Calculations on ScNb2Ru3 in P4/mmm with PBEsol yield a second-order elastic constant C<sub>44</sub> of 76.70 GPa, a directionally averaged bare plasma frequency of 3.927 eV, an unscreened plasma energy in the basal plane of 4.439 eV, an ω<sub>p</sub> ∥ c of 2.616 eV, a ρ<sub>0λ</sub> averaged over transport directions of 12.94 10⁻¹⁶ Ω m² and a basal-plane resistivity scaling figure of merit (ρ<sub>0λ</sub>) of 10.12 10⁻¹⁶ Ω m².

With PBEsol, we obtain for NiGaAl in F-43m a second-order elastic constant C<sub>44</sub> of 51.51 GPa, a directionally averaged bare plasma frequency of 8.208 eV, a ρ<sub>0λ</sub> averaged over transport directions of 7.119 10⁻¹⁶ Ω m², a VRH Poisson's ratio of 0.324, a polycrystalline longitudinal sound velocity of 5.676 km/s and a transverse acoustic velocity v<sub>T</sub> in polycrystalline form of 2.897 km/s.

Calculations on Ta<sub>3</sub>W<sub>2</sub>V in #123 with PET-OMat-S (machine-learned potential) yield a second-order elastic constant C<sub>44</sub> of 40.73 GPa, a VRH Poisson's ratio of 0.392, a polycrystalline longitudinal sound velocity of 4.186 km/s, a transverse acoustic velocity v<sub>T</sub> in polycrystalline form of 1.768 km/s and a Debye temperature Θ<sub>D</sub> from the average sound velocity of 232.7 K.

Calculations on HfZrVN<sub>3</sub> in #186 with PET-OMat-S (machine-learned potential) yield a second-order elastic constant C<sub>44</sub> of 78.82 GPa, a VRH Poisson's ratio of 0.308, a polycrystalline longitudinal sound velocity of 6.742 km/s, a transverse acoustic velocity v<sub>T</sub> in polycrystalline form of 3.551 km/s and a Debye temperature Θ<sub>D</sub> from the average sound velocity of 534.8 K.

Calculations on ScZr<sub>2</sub>Ga<sub>6</sub> in #191 with PET-OMat-S (machine-learned potential) (remark: doubtful: it relaxed to a cell whose proportions differ from the given one's by over 8%) yield a second-order elastic constant C<sub>44</sub> of 62.62 GPa, a VRH Poisson's ratio of 0.317, a polycrystalline longitudinal sound velocity of 4.627 km/s, a transverse acoustic velocity v<sub>T</sub> in polycrystalline form of 2.397 km/s and a Debye temperature Θ<sub>D</sub> from the average sound velocity of 305.3 K.

Calculations on Ti<sub>2</sub>Ru<sub>3</sub>In in #123 with PET-MAD-S 1.6 (machine-learned potential) yield a second-order elastic constant C<sub>44</sub> of 65.66 GPa, a VRH Poisson's ratio of 0.281, a polycrystalline longitudinal sound velocity of 5.645 km/s, a transverse acoustic velocity v<sub>T</sub> in polycrystalline form of 3.113 km/s and a Debye temperature Θ<sub>D</sub> from the average sound velocity of 416.6 K.

Calculations on MnNi2Al3 in P4/mmm with r2SCAN (remark: doubtful) yield a second-order elastic constant C<sub>44</sub> of 131.8 GPa, a VRH Poisson's ratio of 0.265, a polycrystalline longitudinal sound velocity of 6.336 km/s, a transverse acoustic velocity v<sub>T</sub> in polycrystalline form of 3.583 km/s and a Debye temperature Θ<sub>D</sub> from the average sound velocity of 512.5 K.

With PBEsol, we obtain for Ba<sub>3</sub>HfTi<sub>2</sub>O<sub>9</sub> in #164 a second-order elastic constant C<sub>44</sub> of 111.8 GPa, a highest Gamma-point phonon wavenumber of the calculated cell of 781.5 1/cm, a VRH Poisson's ratio of 0.238, a polycrystalline longitudinal sound velocity of 6.810 km/s, a transverse acoustic velocity v<sub>T</sub> in polycrystalline form of 3.994 km/s and a Debye temperature Θ<sub>D</sub> from the average sound velocity of 559.5 K.

Calculations on Mg2Ge3S3Se2 in R-3m with PET-MAD-S 1.6 (machine-learned potential) yield a second-order elastic constant C<sub>44</sub> of 49.31 GPa, a VRH Poisson's ratio of 0.249, a polycrystalline longitudinal sound velocity of 5.356 km/s, a transverse acoustic velocity v<sub>T</sub> in polycrystalline form of 3.096 km/s and a Debye temperature Θ<sub>D</sub> from the average sound velocity of 374.7 K.

Calculations on Ga<sub>3</sub>Al<sub>2</sub>P<sub>3</sub>Sb<sub>2</sub> in #160 with PET-OMAD-S (machine-learned potential) yield a second-order elastic constant C<sub>44</sub> of 31.53 GPa, a VRH Poisson's ratio of 0.283, a Vickers hardness (empirical model) of 5.002 GPa, a polycrystalline longitudinal sound velocity of 5.067 km/s, a transverse acoustic velocity v<sub>T</sub> in polycrystalline form of 2.789 km/s and a Debye temperature Θ<sub>D</sub> from the average sound velocity of 323.6 K.

With MACE-MPA-0 (machine-learned potential), we obtain for YTiIr<sub>2</sub>Al in #119 a second-order elastic constant C<sub>44</sub> of 32.08 GPa, a VRH Poisson's ratio of 0.386, a polycrystalline longitudinal sound velocity of 4.321 km/s, a transverse acoustic velocity v<sub>T</sub> in polycrystalline form of 1.865 km/s and a Debye temperature Θ<sub>D</sub> from the average sound velocity of 236.6 K.

With PET-OMAD-S (machine-learned potential), we obtain for RbCdYBr<sub>6</sub> in #149 a second-order elastic constant C<sub>44</sub> of 4.91 GPa, a VRH Poisson's ratio of 0.336, a polycrystalline longitudinal sound velocity of 2.066 km/s, a transverse acoustic velocity v<sub>T</sub> in polycrystalline form of 1.026 km/s and a Debye temperature Θ<sub>D</sub> from the average sound velocity of 102.9 K.